Computed values

compound; space group; case; theory; remark; result
TiNbAu₈; No. 83; -; r2SCAN; -; "density 16.53 g/cm³; mean distance to the nearest neighbour 2.836 Å; lattice constant a 6.556 Å; lattice constant c 4.013 Å; mean distance from Ti to its 12 nearest neighbours 2.879 Å; mean distance from Nb to its 12 nearest neighbours 2.893 Å"
beta-beryllia; -; As_Be, 1 out of 16; PET-OMat-S (machine-learned potential); -; substitution energy 8.83 eV
(112̄0) BaSrPtSi surface; No. 160; 6.4 Å thick film; r2SCAN; -; "mean distance to the nearest neighbour 2.778 Å; distance between the film's outermost nuclei 4.969 Å; shortest distance between two atoms 2.339 Å"
(100) ordered InP₀.₂As₀.₄Sb₀.₄ surface; No. 44; 4.4 Å thick film; r²SCAN+SOC; doubtful: it includes the strain energy of another functional's geometry; surface energy 0.43 J/m²
CoCu; No. 166; -; PET-OMat-S (machine-learned potential); -; volume 11.3 Å³ per atom
ordered Ba₀.₅Ca₀.₅MgPH; No. 74; -; PET-OMat-S (machine-learned potential); -; "transverse speed of sound in a polycrystal 2.745 km/s; elastic Debye temperature 333.9 K"
Ti₃Au₅; No. 123; -; optPBE-vdW; -; "density of states within about 0.4 eV of the Fermi level 0.923 states/eV per atom; spin polarisation near the Fermi level 15.36 %; largest spin moment on one atom 0.384 μB"
(010) ordered InP₀.₅Sb₀.₅ surface; No. 46; 11.0 Å thick film; HISS+SOC; -; electron affinity 3.93 eV
zircon-type scandium orthovanadate; No. 141; Ge_O, 1 out of 24; HSE06; doubtful: it includes the strain energy of another functional's geometry; substitution energy 6.38 eV
Hf₅ZrC₃N₃; No. 38; neutral Zr_Hf (next to 4 C and 2 N), 24 atoms/cell; PBEsol; -; density of states within about 0.4 eV of the Fermi level 0.228 states/eV per atom
La₄Pt₃Ag; No. 25; Mg_Ag, 1 out of 4; HSE06; -; substitution energy 0.63 eV
(010) PdTeSe surface; No. 11; 11.7 Å thick film; r2SCAN; -; surface energy 0.71 J/m²